First-principles data

## cubic FeMgK₂H₆ (#225), treated as non-magnetic
DFT-r2SCAN results
V/N: 11 A^3/atom